First-principles data

Q: What does DFT (PBEsol) give for Fe4SnGe7 (space group Amm2)?
A: The longest distance from Sn to its first shell of neighbours is 3.160 Å.

Q: What does PET-OMat-S (machine-learned potential) give for Al12 Mo1 (space group Im-3)?
A: The energy of formation is -0.13 eV/atom.

Q: What does DFT-LDA give for ordered NbAs<sub>0.25</sub>P<sub>0.75</sub> (space group C2) (-2% biaxial strain in the (001) plane)?
A: The volume is 15.2 Å³/atom.

Q: What does DFT (PBEsol) give for ordered Sn<sub>0.1</sub>Si<sub>0.4</sub>Ge<sub>0.5</sub> (space group R3m) (+1.6% uniaxial strain along [0001])?
A: The lattice constant a is 3.978 Å, the lattice constant c is 49.88 Å, the density is 4.331 g/cm³, the mean distance to the nearest neighbour is 2.432 Å, the shortest distance from Sn to its first shell of neighbours is 2.551 Å and the longest distance from Sn to its first shell of neighbours is 2.663 Å.